First-principles data

orthorhombic CoVSi in Pnma
functional: DFT-r2SCAN
field gradient Vzz (V): -3.05 ×10²¹ V/m²
field gradient's asymmetry (V): 0.10
quadrupole coupling size (V): 3.83 MHz
highest NQR line (V): 0.820 MHz
field gradient Vzz (Co): 1.60 ×10²¹ V/m²
field gradient's asymmetry (Co): 0.83